intermetallic NiAl (space group Pm-3m), under hydrostatic tension / DFT-r2SCAN / 3B (3 × bulk modulus): 533 GPa
InP (indium phosphide) (space group F-43m), under hydrostatic tension / DFT-r2SCAN / 3B (3 × bulk modulus): 204 GPa
TiN (space group Fm-3m), in hydrostatic tension / DFT-r2SCAN / 3B (3 × bulk modulus): 889 GPa
MoSi2 (molybdenum silicide) (space group I4/mmm), C11b structure, under hydrostatic tensile stress / DFT-r2SCAN / 3B (3 × bulk modulus): 653 GPa
Mo (space group Im-3m), under hydrostatic tension / DFT-r2SCAN / 3B (3 × bulk modulus): 812 GPa
HfO2 (hafnium oxide) (space group P21/c), baddeleyite phase, a < b < c, β = 100°, under hydrostatic tensile stress / DFT-r2SCAN / 3B (3 × bulk modulus): 589 GPa